First-principles data

compound & symmetry & system & method & result \\
\hline
ScCuSi & P6_3/mmc & under biaxial strain of -1.6% in the (0001) plane & HSE06 & lowest zone-centre optic mode frequency (negative when imaginary) -144.8 cm-1 \\
Ca2MgNSb & P4/mmm & - & GGA-PBEsol & lowest zone-centre optic mode frequency (negative when imaginary) 85.45 cm-1 \\
ordered Mg0.4Cd0.6Se & R-3m & - & r²SCAN & lowest zone-centre optic mode frequency (negative when imaginary) 41.18 cm-1 \\
PbZn3SeTe3 & Pmm2 & at the lattice parameters of PbCd3SeTe3 & r²SCAN & lowest zone-centre optic mode frequency (negative when imaginary) 38.37 cm-1; orientationally averaged electronic relative permittivity ε_r,∞ 8.064; polarization-averaged long-wavelength refractive index 2.840 \\